Simulation summary

AgYbGe [P-62m] / WC / DOS near E<sub>F</sub> (about ±0.4 eV) 4.243 states/eV per atom
Y2FeIr4P3 [P-4m2] / HSE12 / DOS near E<sub>F</sub> (about ±0.4 eV) 0.194 states/eV per atom / spin polarization ratio near the Fermi energy -9.72 % / maximum atom-resolved spin moment 3.224 μ_B